When the scandium tin selenide Sc2SnSe4 [Fd-3m, No. 227] is calculated with r2SCAN+rVV10, the heat of formation is -1.4 eV/atom.
We ran r²SCAN on the Pt-Cu-Zn compound Pt3Cu4Zn [Immm, No. 71] and found that its heat of formation is -0.3 eV/atom.
When CaNH [I4mm] is calculated with r²SCAN, the heat of formation is -0.9 eV/atom.
When LiZnCl3 [Cmc21] is calculated with HSE06+D3, the heat of formation is -1.6 eV/atom.
When the scandium carbide Sc3C [P-3m1, No. 164] is calculated with r²SCAN, the heat of formation is -0.4 eV/atom.
We ran r2SCAN+rVV10 on the strontium bismuth selenide SrBi2Se4 [R-3m, No. 166] and found that its heat of formation is -1.0 eV/atom.
When the tantalum boride Ta2B [I4/mcm, No. 140] is calculated with r²SCAN, the heat of formation is -0.6 eV/atom.
When Ca8Y7Bi8GaSe32 [Cm, No. 8] is calculated with HSEsol, the heat of formation is -1.4 eV/atom.
We ran r2SCAN+rVV10 on the rubidium yttrium copper sulfide RbY2CuS4 [Cmcm, No. 63] and found that its heat of formation is -1.9 eV/atom.
We ran r²SCAN on Cu2BeGeS4 [I-4, No. 82] and found that its heat of formation is -0.6 eV/atom.